First-principles data

DFT (r2SCAN) predicts that AuScO2 (space group R-3m) has an E_f of -2.4 eV per atom.

r2SCAN+rVV10 gives CsKNaAlH2F4 (space group I-4m2) a density of 3.46 g/cm^3, a formation energy ΔEcp relative to the most competing phases of 46 meV/atom and an atomisation energy per atom of 3.90 eV per atom.

r2SCAN, without spin-orbit coupling, over all directions predicts that MgZn4InAlO8 (space group R3m) has a conduction-band effective mass of 0.32 m₀.

hybrid DFT (HSE06) predicts that LiVS2 (space group P6_3/mmc) has a calculated minimum vertical gap between the valence and conduction bands of 1.64 eV.

hybrid DFT (HSE06) gives KBiTiVO6 (space group Pma2) a calculated Eg of 3.3 eV.

DFT (r2SCAN) gives the (20-21) SiBCP surface (space group P3m1) (remark: may be polar) a surface formation energy of 2.6 J m⁻².

DFT (r2SCAN) predicts that CsVO3 (space group Pbcm) (temperature: 300) has a c-axis κ_lat at room temperature from first-principles Boltzmann transport (r²SCAN) of 1.68 W/(m·K).

DFT (r2SCAN) predicts that PtAu3 (space group R-3m) (element: Pt) has a mean Pt 4f7/2 core-level shift due to screening of 0.21 eV.